First-principles data

With r2SCAN, we obtain for LiRuCl6 in R-3 (remark: not the ground state) a lowest zone-centre optic mode frequency (negative when imaginary) of 88.97 cm^-1.
Calculations on LuRb2SbTe4 in P2/m with PBEsol yield a Debye temperature (elastic) of 175.0 K.